{"formula": "bare Al(111)", "case": "ordered monolayer of the carboxylic acid C13H26O2 (R-COOH → RCOO* + ½ H2, R = dodecyl), 3.63 molecules per nm², 1 per cell", "xc": "rev-vdW-DF2", "remark": "this kind of calculation missed its lab check; such tilts were far too large", "chain tilt θt away from the perpendicular to the surface [degrees]": 51}